DFT results

We ran r2SCAN on ZnGeSiO5 in C2/c, monoclinic and found that its density is 4.81 g/cc, its decomposition energy ΔE_d (compound minus competing phases) is 74 meV atom⁻¹ and its crystal binding energy relative to isolated atoms is 5.19 eV/atom.

We ran r2SCAN+rVV10 on RuSe2 in P21/m and found that its density is 7.11 g/cc and its crystal binding energy relative to isolated atoms is 4.44 eV/atom. Experiment gives RuSe2 (Pa-3) a cohesive energy of 4.59 eV per atom (heats of formation). Experiment gives RuSe2 (pyrite, Pa-3) a density of 8.25 g/cm³.

When NiSb2Te5 in R-3, rhombohedral is calculated with r2SCAN+rVV10, the density is 6.39 g/cc, the decomposition energy ΔE_d (compound minus competing phases) is 40 meV atom⁻¹, the crystal binding energy relative to isolated atoms is 3.01 eV/atom and the density of states at the Fermi level is 0.33 per eV per atom.

We ran r2SCAN on ScIn2S4 in Imma and found that its density is 4.09 g/cc, its decomposition energy ΔE_d (compound minus competing phases) is 83 meV atom⁻¹, its crystal binding energy relative to isolated atoms is 4.13 eV/atom and its density of states at the Fermi level is 0.40 per eV per atom.

When CaNiMoO4(O2) in P-1 is calculated with r2SCAN+U, the density is 4.54 g/cc and the decomposition energy ΔE_d (compound minus competing phases) is 150 meV atom⁻¹.

When SrCa2C3O in Pnma, orthorhombic is calculated with r2SCAN, the density is 3.34 g/cc, the decomposition energy ΔE_d (compound minus competing phases) is 89 meV atom⁻¹ and the crystal binding energy relative to isolated atoms is 5.51 eV/atom.

We ran r2SCAN on BaCaSn in Pnma, orthorhombic and found that its density is 4.30 g/cc, its decomposition energy ΔE_d (compound minus competing phases) is -58 meV atom⁻¹ and its crystal binding energy relative to isolated atoms is 3.27 eV/atom.

We ran r2SCAN on FeNi4SbTe2 in Pc, monoclinic and found that its density is 7.47 g/cc, its decomposition energy ΔE_d (compound minus competing phases) is 96 meV atom⁻¹, its crystal binding energy relative to isolated atoms is 3.92 eV/atom and its density of states at the Fermi level is 0.55 per eV per atom.

We ran PBEsol on Co6Ni5Zn in P4/mmm and found that its density is 9.33 g/cc and its density of states at the Fermi level is 0.98 per eV per atom.

We ran r2SCAN on ScPdB in Cmcm, orthorhombic and found that its density is 6.71 g/cc, its crystal binding energy relative to isolated atoms is 5.60 eV/atom and its density of states at the Fermi level is 0.442 per eV per atom.

We ran r2SCAN+U on GaO in Pbca, orthorhombic (nonmagnetic calculation) and found that its density is 4.97 g/cc.

We ran r2SCAN+rVV10 on HfGe4Bi5 in Pca2_1, orthorhombic and found that its density is 8.93 g/cc, its decomposition energy ΔE_d (compound minus competing phases) is 97 meV atom⁻¹, its crystal binding energy relative to isolated atoms is 3.63 eV/atom and its density of states at the Fermi level is 0.22 per eV per atom.

We ran r2SCAN on Ca2RuO5 in P212121 and found that its density is 4.37 g/cc, its decomposition energy ΔE_d (compound minus competing phases) is 57 meV atom⁻¹ and its crystal binding energy relative to isolated atoms is 5.24 eV/atom.

When Ti2Si5 in Pmma, orthorhombic is calculated with r2SCAN, the density is 3.72 g/cc, the decomposition energy ΔE_d (compound minus competing phases) is 62 meV atom⁻¹, the crystal binding energy relative to isolated atoms is 5.08 eV/atom and the density of states at the Fermi level is 0.26 per eV per atom.

When TiIrF5 in P4/nmm, tetragonal is calculated with r2SCAN+U, the density is 6.43 g/cc, the decomposition energy ΔE_d (compound minus competing phases) is 220 meV atom⁻¹ and the density of states at the Fermi level is 0.27 per eV per atom.

We ran PBEsol on Fe4CoB3 in I4/mcm, tetragonal and found that its density is 7.77 g/cc and its density of states at the Fermi level is 0.89 per eV per atom.

We ran r2SCAN+rVV10 on MoOCl2 in Immm, orthorhombic and found that its density is 3.92 g/cc, its decomposition energy ΔE_d (compound minus competing phases) is 32 meV atom⁻¹, its crystal binding energy relative to isolated atoms is 4.41 eV/atom and its density of states at the Fermi level is 0.11 per eV per atom. Experimentally, MoOCl2 (monoclinic, C2/m) has a density of 3.9 g/cm³.

We ran r2SCAN on Nb7C2 in Cmc2_1, orthorhombic and found that its density is 8.00 g/cc, its decomposition energy ΔE_d (compound minus competing phases) is 63 meV atom⁻¹, its crystal binding energy relative to isolated atoms is 7.03 eV/atom and its density of states at the Fermi level is 0.60 per eV per atom.

When Ti4CO2 in C2/c, monoclinic is calculated with r2SCAN+rVV10, the density is 5.14 g/cc, the decomposition energy ΔE_d (compound minus competing phases) is 75 meV atom⁻¹, the crystal binding energy relative to isolated atoms is 6.68 eV/atom and the density of states at the Fermi level is 0.53 per eV per atom.

When Li3Ti3SbTe4 in R3m, rhombohedral is calculated with r2SCAN, the density is 5.12 g/cc, the decomposition energy ΔE_d (compound minus competing phases) is 99 meV atom⁻¹, the crystal binding energy relative to isolated atoms is 3.61 eV/atom and the density of states at the Fermi level is 0.32 per eV per atom.

When FeInO3 in R3m, rhombohedral is calculated with r2SCAN, the density is 6.18 g/cc, the decomposition energy ΔE_d (compound minus competing phases) is 24 meV atom⁻¹ and the crystal binding energy relative to isolated atoms is 4.86 eV/atom.

When TiIr2O7 in P2/m, monoclinic is calculated with r2SCAN+rVV10, the density is 8.11 g/cc, the decomposition energy ΔE_d (compound minus competing phases) is 45 meV atom⁻¹, the crystal binding energy relative to isolated atoms is 5.57 eV/atom and the density of states at the Fermi level is 0.27 per eV per atom.

We ran r2SCAN on Ti2Mo in I4/mmm, tetragonal and found that its density is 6.42 g/cc, its decomposition energy ΔE_d (compound minus competing phases) is 47 meV atom⁻¹, its crystal binding energy relative to isolated atoms is 5.04 eV/atom and its density of states at the Fermi level is 1.22 per eV per atom.

When BaY2MnHPO2F2 in R3m, rhombohedral is calculated with r2SCAN, the density is 4.91 g/cc, the decomposition energy ΔE_d (compound minus competing phases) is 125 meV atom⁻¹ and the crystal binding energy relative to isolated atoms is 5.45 eV/atom.

We ran r2SCAN on K2Nb4O11 in C2/c, monoclinic and found that its density is 4.91 g/cc and its crystal binding energy relative to isolated atoms is 6.29 eV/atom.

We ran r2SCAN on Mg2CoB2 in Pbam, orthorhombic and found that its density is 3.74 g/cc, its crystal binding energy relative to isolated atoms is 3.96 eV/atom and its density of states at the Fermi level is 0.189 per eV per atom.

We ran r2SCAN on MgHf in P-3m1, trigonal (nonmagnetic calculation) and found that its density is 7.44 g/cc, its crystal binding energy relative to isolated atoms is 4.00 eV/atom and its density of states at the Fermi level is 0.538 per eV per atom.

We ran r2SCAN on Pt4Ga7 in Fd-3m, cubic and found that its density is 10.33 g/cc, its decomposition energy ΔE_d (compound minus competing phases) is 110 meV atom⁻¹, its crystal binding energy relative to isolated atoms is 4.41 eV/atom and its density of states at the Fermi level is 0.38 per eV per atom.

When LiCu3Mn5O12 in I2_12_12_1, orthorhombic is calculated with r2SCAN+U, the density is 5.15 g/cc and the decomposition energy ΔE_d (compound minus competing phases) is 16 meV atom⁻¹.

We ran r2SCAN on ThFeSi in I4_1md, tetragonal and found that its density is 8.62 g/cc, its decomposition energy ΔE_d (compound minus competing phases) is 66 meV atom⁻¹, its crystal binding energy relative to isolated atoms is 5.54 eV/atom and its density of states at the Fermi level is 0.58 per eV per atom.

When TiFeCoGe in F-43m is calculated with r2SCAN, the density is 7.98 g/cc, the decomposition energy ΔE_d (compound minus competing phases) is 82 meV atom⁻¹, the crystal binding energy relative to isolated atoms is 4.87 eV/atom and the density of states at the Fermi level is 0.27 per eV per atom.

We ran r2SCAN+rVV10 on ZnGaPO in P21 and found that its density is 4.75 g/cc, its decomposition energy ΔE_d (compound minus competing phases) is 61 meV atom⁻¹ and its crystal binding energy relative to isolated atoms is 3.83 eV/atom.